Simulation summary

HfTiGe (P4/nmm, tetragonal), (110)-plane biaxial strain: +3% | DFT (LDA) | density of states within about 0.2 eV of the Fermi energy 0.800 states/eV per atom
BaSrCrSnO₆ (F4̄3m, cubic), (001)-plane biaxial strain: +3% | DFT-PBEsol | density of states within about 0.2 eV of the Fermi energy 0.473 states/eV per atom | spin polarisation near the Fermi level 100 % | largest atomic spin magnetic moment 1.926 μB | strain-induced change in total energy 20.24 meV atom⁻¹ | mean in-plane stress (negative in compression) 8.310 GPa
RuPt₄NiSi₄ (Amm2, orthorhombic), [100] axis strained uniaxially by -0.5% | N12 | density of states within about 0.2 eV of the Fermi energy 0.475 states/eV per atom
Ag₂In₂GaSn₃ (C222, orthorhombic), (100)-plane biaxial strain: +1% | PBEsol+D3(BJ) (remark: doubtful) | density of states within about 0.2 eV of the Fermi energy 0.344 states/eV per atom